Task: estimate the r²SCAN result for a film of Sc₃Si₅ on AlGaSb₂(110).
Answer: energy per unit interface area 0.503 J m-2

Task: estimate the r²SCAN result for a film of PtSi on Cd₂SeTe(110).
Answer: energy per unit interface area 0.722 J m-2

Task: estimate the r²SCAN result for a film of Hf on Si(111).
Answer: energy per unit interface area -0.717 J m-2

Q: What does r²SCAN give for a film of Pt on BeTe(001)?
A: The energy per unit interface area is -0.762 J m-2.

Q: What does r²SCAN give for a film of NbSi₂ on CdS(0001)?
A: The energy per unit interface area is 1.52 J m-2.

Q: What does r²SCAN give for a film of Rh on BP(001)?
A: The energy per unit interface area is 0.213 J m-2.

Q: What does r²SCAN give for a film of ZrSi₂ on InGaP₂(110)?
A: The energy per unit interface area is 0.499 J m-2.

Q: What does r²SCAN give for a film of WC on InAlAs₂(001)?
A: The energy per unit interface area is 2.79 J m-2.